Simulation summary

formula	symmetry	case	functional	vacancy-induced Δμ_tot [μB]
NaInSn2	P212121	neutral In vacancy (VIn)	r²SCAN+rVV10	0.00
beta-GeSe2	P21/c	neutral Se vacancy	r²SCAN+rVV10	0.00
ScSbTe3	R3m	neutral Te vacancy (VTe)	r²SCAN+rVV10	0.00
B4 MgSe	-	neutral Mg vacancy (VMg)	r²SCAN	0.00
HgZnO2	R-3m	neutral O vacancy	r²SCAN	0.00
Ti9SnO20	C2/m	neutral O vacancy	r²SCAN	0.00
Zn3Se2S	Cc	neutral Zn vacancy (VZn)	r²SCAN	1.45
AgAlO2	P63/mmc	neutral O vacancy	r²SCAN	0.00
ZrTa2C3	P-3m1	neutral C vacancy (VC)	r²SCAN	0.00
Pb4Bi2Se7	R-3m	neutral Se vacancy (VSe)	r²SCAN+rVV10	0.00
Y2GaS	Cmcm	neutral Y vacancy	r²SCAN+rVV10	0.00
Mg6TiO8	Fm-3m	neutral O vacancy (VO)	r²SCAN	0.00